Calculated properties

cubic ScCuGe (#216); r²SCAN; bulk modulus: 107 GPa
trigonal NaCu2S2 (#164); anisotropic Eliashberg theory in PBEsol; critical temperature within the anisotropic Migdal–Eliashberg formalism: 0.0 K
monoclinic Mn3Sb2Te2 (#12); PBE; cell volume per atom: 22.7 Å³/atom
CrMoO4 (Pnc2); r2SCAN+U; net magnetic moment μ: 0.67 μB/atom
rhombohedral Pb2PoBr2 (#166); rev-vdW-DF2; cell volume per atom: 36.1 Å³/atom
Cr5Ir2Si (Pmm2); PBE; net magnetic moment μ: 0.00 μB/atom
orthorhombic LuAuTe2 (#33); HSE06; calculated band-gap energy: 1.29 eV
tetragonal LaGa6 (#125); r²SCAN; E_form: -0.41 eV per atom
orthorhombic Rb7Br9 (#49); HSE06; calculated band-gap energy: 3.26 eV
Heusler Ni2MnSb (Fm-3m); PBEsol; crystallographic density Dx: 9.20 g/cm3; Fermi-level density of states: 0.54 per eV per atom
Sc2CdC (P63/mmc); r²SCAN; shear modulus of elasticity: 40 GPa; tensile modulus: 103 GPa
alpha-KNH2; PBE; net magnetic moment μ: 0.00 μB/atom